Computed values

[r²SCAN] substitutional Ga on Si site 4 (4 Ti and 4 Si neighbors) in layer 1 of the a-Ti0.50Si0.50/Si interface (sample 3): ΔV on dopant incorporation = 2.14 Å3, residual energy after dopant removal = 0.0020 eV, unsigned residual change in volume following dopant removal = 0.14 Å3
[r²SCAN] boron dopant replacing silicon at site 3 of atomic plane 3 (coordinated by 4 Si) at the interface between silicon and amorphous Ti0.50Si0.50, sample 7: ΔV on dopant incorporation = -10.8 Å3, residual energy after dopant removal = 0.00065 eV, unsigned residual change in volume following dopant removal = 0.16 Å3
[r²SCAN] phosphorus dopant replacing silicon at site 1 of atomic plane 2 (coordinated by 4 Si) at the interface between silicon and amorphous Ti0.33Si0.67, sample 3: ΔV on dopant incorporation = -2.58 Å3, residual energy after dopant removal = 0.00057 eV, unsigned residual change in volume following dopant removal = 0.14 Å3
[r²SCAN] antimony dopant replacing silicon at site 3 of atomic plane 4 (coordinated by 4 Si) at the interface between silicon and amorphous Ti0.50Si0.50, sample 7: ΔV on dopant incorporation = 7.34 Å3, residual energy after dopant removal = 0.0021 eV, unsigned residual change in volume following dopant removal = 0.012 Å3